Computed values

K2TeBr4I2 in C2/m, monoclinic | DFT (r2SCAN) | formation energy per atom: -1.2 eV/atom
Ge3SeTe2 in P3m1, trigonal, P_Se, 1 of 4 replaced | vdW-DF-C09 (remark: doubtful: it includes the strain energy of another functional's geometry) | substitutional energy: 1.1 eV
Zn4SrSi3 in P4/mmm, tetragonal, Si_Zn⁰, supercell size: 32 atoms, reference: pure elements | BEEF-vdW (remark: doubtful: it includes the strain energy of another functional's geometry) | E_form: 0.9 eV
RuY6Sb2 in P-62m, hexagonal, (10-10) surface plane, 7.0 Å thick layer | DFT-PBEsol | density of states within about 0.2 eV of the Fermi energy: 1.268 states/eV per atom
Cu2PtFe in I-4m2, tetragonal | r2SCAN+rVV10 | density of states within about 0.4 eV of the Fermi energy: 0.557 states/eV per atom | DOS spin polarization near EF: -55.57 % | maximum spin magnetic moment on a single atom: 3.345 μ_B
Ag2Ba in P6/mmm, hexagonal, (11-20) surface plane, 12.0 Å thick layer | PET-MAD-S 1.6 (machine-learned potential) | E_surf: 0.6 J/m²
Ga7As2Sb5 in I-4m2, tetragonal, Vac_Ga⁰ (site 3 of 4), periodic cell with 28 atoms | DFT-PBEsol | calculated energy of the lowest unoccupied state relative to the highest occupied state: 0.000 eV
ordered In0.5Ga0.5P0.5Sb0.5 in I212121, orthorhombic, S_P, 1 of 8 replaced | DFT-PBEsol (remark: doubtful) | substitutional energy: 0.0 eV
Y3Si2 in P4/mbm, tetragonal, Vac_Y⁰ (6-fold site), periodic cell with 30 atoms | DFT (r2SCAN) | density of states within about 0.4 eV of the Fermi energy: 0.649 states/eV per atom
Zr7C2N5 in P-1, S substituting for N (site 1 of 3), 1 in 10 | SOGGA (remark: doubtful: it includes the strain energy of another functional's geometry) | substitutional energy: 1.9 eV
Cs2U2O7 (cesium diuranate) in C2/m, monoclinic, Vac_O⁰ (4-fold site), periodic cell with 33 atoms | DFT-PBEsol (remark: doubtful) | total magnetic moment per cell: 2 μ_B
CoAgCu3 in R3m, neutral Cu vacancy (next to 3 Ag and 9 Cu), 35-atom cell | DFT (r2SCAN) | density of states within about 0.4 eV of the Fermi energy: 0.412 states/eV per atom | DOS spin polarization near EF: -33.67 % | total magnetic moment per cell: 13.08 μ_B | maximum spin magnetic moment on a single atom: 2.001 μ_B
MnSr3N3 in P63/m, hexagonal | hybrid DFT (HSE06) | maximum spin magnetic moment on a single atom: 1.702 μ_B
Sn4ZnRh2 in R-3m, rhombohedral, (10-11) surface plane, 11.1 Å thick layer | r2SCAN+D3(BJ)-ATM | work function φ: 4.5 eV
ordered Pb2CdS1.5Se1.5 in C2/m, monoclinic, (010) surface plane, 18.5 Å thick layer | DFT-PBEsol | E_surf: 0.4 J/m²
Cd4Hg2Se5Te in P3m1, Ga substituting for Hg (site 2 of 2), 1 in 6 | DFT (LDA) (remark: doubtful: it includes the strain energy of another functional's geometry) | substitutional energy: -0.2 eV
CuIrO4 in I41md, tetragonal | DFT (r2SCAN) | formation energy per atom: -0.7 eV/atom
Nb2IrAl3 in P63/mmc, (10-10) surface, 13.4 Å film | MS0 | work function φ: 3.9 eV
PtIr in R-3m, rhombohedral, (10-11) surface plane, 9.5 Å thick layer | optB88-vdW (remark: doubtful: it includes the strain energy of another functional's geometry) | E_surf: 2.5 J/m²
SrTe2 in Pnma, orthorhombic, Se_Te (8-fold site), 6.25% Se-doped | Hartree-Fock | calculated widest DOS gap near the Fermi level EF: 5.017 eV | calculated energy of the lowest unoccupied state relative to the highest occupied state: 5.017 eV
Pd7Cu5 in C2/m, (100) surface, 10.8 Å film | vdW-DF-cx (remark: doubtful: it includes the strain energy of another functional's geometry) | E_surf: 2.2 J/m²
Ni2PdCo in P-6m2, hexagonal, (11-20) surface plane, 6.4 Å thick layer | hybrid DFT (HSE06) (remark: doubtful: it includes the strain energy of another functional's geometry) | E_surf: 1.1 J/m²
BaGeOsO6 in P312, trigonal, (11-20) surface plane, 10.3 Å thick layer | hybrid DFT (HSE06) | calculated bandgap: 2.0 eV
ordered Mg0.2Hg0.8Te in R3m, rhombohedral, (010) surface plane, 9.2 Å thick layer | HISS | conduction band minimum below the vacuum level: 3.9 eV